Simulation summary

GGA-PBE gives the neutral indium vacancy (V_{In}) (next to 6 In and 6 Ta) in InTaScC (space group P-6m2) (32-atom simulation cell, with respect to the elemental phases) a ΔEf of 2.83 eV.
PET-MAD-S 1.6 (machine-learned potential) gives a neutral arsenic self-interstitial (As_{i}) in AlGa5P3As3 (space group Pm) (24-atom simulation cell, with respect to the elemental phases) a ΔEf of 3.54 eV.
PET-OMat-S+D3(BJ) (machine-learned potential) gives the neutral tellurium vacancy (V_{Te}) (site 2 of 4) in a sheet of Sb4AsTe4Br (20-atom simulation cell, with respect to the elemental phases) a ΔEf of 1.26 eV.
GGA-PBE gives a neutral C-on-Si antisite (site 1 of 3) in 6H-SiC (space group P63mc) (48-atom cell, C-rich) (remark: doubtful: it includes the strain energy of another functional's geometry) a ΔEf of 3.02 eV.
LAK predicts that the neutral silicon vacancy (V_{Si}) in Ge7Si (space group Amm2) (supercell of 32 atoms, under germanium-rich conditions) (remark: doubtful: it includes the strain energy of another functional's geometry) has a ΔEf of 3.07 eV.
GGA-PBEsol predicts that the neutral zinc vacancy (V_{Zn}) in ZnMgO2 (space group R-3m) (32-atom simulation cell, with respect to the elemental phases) has a ΔEf of 4.82 eV.
GGA-PBE gives the neutral oxygen vacancy (V_{O}) (site 1 of 6) in Zn3Cd2MgO6 (space group Cm) (36-atom simulation cell, with respect to the elemental phases) a ΔEf of 2.30 eV.
revPBE predicts that a neutral interstitial carbon atom (C_{i}) in delta-MoN (space group P63mc) (supercell of 32 atoms, under molybdenum-rich conditions) (remark: doubtful: it includes the strain energy of another functional's geometry) has a ΔEf of 3.90 eV.